Calculated properties

antipolar orthorhombic (Pbca) HfO2 with Ni on 9.38% of the cation sites and compensating vacancies on 4.69% of the O sites, stress-free, one quasi-random Hf29Ni3O61 cell | r2SCAN+rVV10 (remark: an electronic state is unsure) | Q_Bader(Ni), mean 1.30 e | Q_Bader(Hf), mean 2.72 e | Q_Bader(O), mean -1.36 e